Computed values

*CH3C(C)C(C)CH2 + *O → *CH3C(C)C(C)CH + *OH on Ru(10-11) by r2SCAN+rVV10//rev-vdW-DF2 (remark: not checked against measurements) => reaction energy (each species adsorbed separately) 0.54 eV
dissociation of adsorbed MoOBr2 into adsorbed MoBr2 and O on Mo(321) by r2SCAN+rVV10//rev-vdW-DF2 (remark: this method puts whole depositions too far uphill; a pose with a barely broken bond is lower) => reaction energy (each species adsorbed separately) -0.61 eV
the reaction Mo(NH3)(CO)2* → Mo(CO)2* + NH3* on Mo/N-terminated β-Mo2N(001) by optB88-vdW//rev-vdW-DF2 (remark: this method puts whole depositions too far uphill; the surface itself rearranges; the program warned about an electronic state) => reaction energy (each species adsorbed separately) 0.12 eV
dissociation of H from adsorbed BH2OC(CF3)(CHC(CF3)(O)), leaving BHOC(CF3)(CHC(CF3)(O))* with H* also adsorbed, at Ir(111) by RPBE//rev-vdW-DF2 (remark: not checked against measurements; a bond is so stretched that an adsorbate may be little more than its pieces) => reaction energy (each species adsorbed separately) -0.57 eV
isomerization of adsorbed cyclo[BBB] to adsorbed open-chain BBB on the (211) surface of rhodium by r2SCAN+rVV10//rev-vdW-DF2 (remark: not checked against measurements; the surface itself rearranges; the slab's lower magnetic state isn't used) => reaction energy (each species adsorbed separately) -0.85 eV
amorphous HfO2 with 6.7 OH per nm², reaction O-H* + HfCp(NMe2)3 → O-Hf(C5H5)(NMe2)2* + HNMe2 (HfCp(NMe2)3 = (cyclopentadienyl)tris(dimethylamido)hafnium) at a full inhibitor layer of 3-hexyne (bound by hexyne + H* → C6H11*; 2.5 per nm²), less one molecule per cell,, 1.19 nm² cell by HSE06-D3(BJ)//r2SCAN+rVV10 (remark: not checked against measurements; includes a rearrangement of the surface; one patch of a glass that a learned potential made) => reaction energy (from the separated reactants to the separated products) -1.67 eV
clean W(110), reaction SiH2I2 → SiH2I* + I* at a full inhibitor layer of butanethiol (bound by BuSH → C4H9* + S* + ½ H2; 2.7 per nm²), less one molecule per cell,, supercell area of 1.48 nm² by rev-vdW-DF2//r2SCAN+rVV10 (remark: not checked against measurements) => reaction energy (from the separated reactants to the adsorbed products) -2.90 eV
a-SiO2 with 4.1 F atoms/nm², etch step (*O)SiF3 + ClF3(g) → *OClF2 + SiF4(g) (ClF3 breaking the last Si-O back bond; once the site has reacted with 1 HF), Si center with bond distances of 1.56, 1.57 and 1.57 Å to F and 1.61 Å to O before reaction, 1.61 Å bond cleaved, 1.45 nm² simulation cell by HSE06-D3(BJ)//r2SCAN+rVV10 with a ωB97M-V cluster correction (remark: not checked against measurements; one patch of a glass that a learned potential made; one site of one small amorphous model; other bonds change too; the surface is metastable, as it has a lower form) => reaction energy (from the separated reactants to the separated products) 0.11 eV, reaction energy (from the separated reactants to the adsorbed products, before desorption) -0.26 eV